Simulation summary

Compound; Space group; Functional; Calculated band gap [eV]; measured
CsRbPa₂Se₆; Fm3̄m; DD-r2SCANH with spin-orbit coupling; 1.28; -
ilmenite-type NaNbO3; R-3; HSE06; 5.76; NaNbO3 (perovskite, Pbcm): band gap 3.3 eV
LiAg2SbS3; Cc; r2SCAN+rVV10; 1.76; -
strontium fluorochloride (SrClF); R3̄m; HSE06; 6.79; -
Rh2MoO6; P2; HSE06; 0.93; -
MgPt₂O₄; I4₁; HSE06; 0.29; -
Tc₂Al₅; P4/mbm; r²SCAN; 0.00; -
SrPbLu2O6; P21; HSE06; 3.77; -